DFT results

vdW-DF2 gives a neutral niobium-on-silver antisite (Nb(Ag)) in Nb₃Mo₃AgAl in R3, no. 146 (32-atom cell, from the pure elements) (remark: doubtful: it includes the strain energy of another functional's geometry) a formation energy of -1.28 eV.

EAM (force field) gives TaWCo₃ in Cc, no. 9 (remark: doubtful: it relaxed to a cell whose proportions differ from the given one's by over 8%) a bulk modulus of 236 GPa.

LDA predicts that a neutral native cesium interstitial (Csᵢ) in Cs₂As₃ in Fmmm, no. 69 (30-atom cell, Cs-rich) (remark: doubtful: it includes the strain energy of another functional's geometry) has a formation energy of 0.21 eV.

PBEsol predicts that Zr₄MoC₄ in I4/m, no. 87 has a density of states within about 0.4 eV of the Fermi level of 0.435 states/eV per atom.

LDA predicts that a (10-10) film of Rb2O (about 14 Å thick) has an electron affinity of 1.93 eV.

PET-OMat-S (machine-learned potential) predicts that Ge substituting for Al (8-fold site) in Ir5ZnAl4 in P4/mmm (1 in 16) has a substitution energy of 2.28 eV.

PBEsol gives a neutral Sb vacancy in Ga4NP2Sb in Pmm2 (32-atom cell) a density of states within about 0.4 eV of the Fermi level of 0.157 states/eV per atom.

r2SCAN gives gallium substituting for zinc (Ga(Zn)) (site 4 of 5) in Zn₈S₅Se₃ in Pmm2, no. 25 (1 in 16) a substitution energy of 1.84 eV.